Computed values

According to r2SCAN+U+rVV10, a (001) slab of NiV2O6 (space group C2/m) has an ionisation energy of 7.06 eV.